First-principles data

| Compound | Space group | Functional | Result |
|---|---|---|---|
| CuAm<sub>2</sub>S<sub>2</sub>O<sub>14</sub>Te<sub>2</sub> | P-1 | r²SCAN+U | absolute local spin moment on Cu including SOC 0.71 μ_B; absolute local spin moment on Am including SOC 5.30 μ_B; total m<sub>s</sub> (with SOC) 10.69 μB per formula unit |
| Ti<sub>3</sub>UBa<sub>4</sub>O<sub>12</sub> | I4/mmm | r²SCAN+U | absolute local spin moment on U including SOC 0.83 μ_B |
| Cr<sub>2</sub>Tl<sub>2</sub>GeSe<sub>6</sub> | C2/m | r²SCAN+rVV10 | absolute local spin moment on Cr including SOC 2.85 μ_B |
| U<sub>3</sub>PbCs<sub>3</sub>Se<sub>8</sub> | R-3m | r²SCAN+rVV10 | absolute local spin moment on U including SOC 2.11 μ_B; total m<sub>s</sub> (with SOC) 6.67 μB per formula unit |
| RuBiO<sub>4</sub> | C2/c | r2SCAN meta-GGA | absolute local spin moment on Ru including SOC 1.33 μ_B |
| Sn<sub>3</sub>Eu | Pm-3m | r2SCAN meta-GGA | absolute local spin moment on Eu including SOC 6.79 μ_B |
| Hf2Ti4In2C | Immm | r2SCAN meta-GGA | absolute local spin moment on Ti including SOC 0.34 μ_B |
| CoTe₂V | P2₁/c | r²SCAN+rVV10 | absolute local spin moment on Co including SOC 1.67 μ_B; absolute local spin moment on V including SOC 1.85 μ_B |
| NpFeSr<sub>2</sub>O<sub>6</sub> | P2<sub>1</sub>/c | r²SCAN+U | absolute local spin moment on Fe including SOC 3.38 μ_B; absolute local spin moment on Np including SOC 1.06 μ_B; total m<sub>s</sub> (with SOC) 4.94 μB per formula unit |
| LaMn6Sn4Ge2 | P6/mmm | r2SCAN meta-GGA | absolute local spin moment on Mn including SOC 3.76 μ_B; absolute local spin moment on Ge including SOC 0.17 μ_B; total m<sub>s</sub> (with SOC) 21.74 μB per formula unit |
| Pb<sub>2</sub>Cu<sub>3</sub>O<sub>14</sub>N<sub>2</sub>Se<sub>2</sub> | Cmc2<sub>1</sub> | r²SCAN+U+rVV10 | absolute local spin moment on Cu including SOC 0.67 μ_B; total m<sub>s</sub> (with SOC) 2.99 μB per formula unit |
| PtNiBa<sub>2</sub>O<sub>6</sub> | Fm-3m | r²SCAN+U | absolute local spin moment on Ni including SOC 1.73 μ_B; absolute local spin moment on Pt including SOC 0.55 μ_B; absolute local spin moment on O including SOC 0.19 μ_B; total m<sub>s</sub> (with SOC) 3.77 μB per formula unit |